Simulation summary

- Cu3InO6 [Cmmm]: r2SCAN shifted to the HSE06 gap zero-frequency electronic refractive index 3.06, high-frequency dielectric constant ε∞ 9.38, RI at 589 nm 3.92, Δn (long-wavelength limit) 0.278, 589 nm birefringence 0.282, direct optical absorption onset E_onset at 1 μm⁻¹ 1.92 eV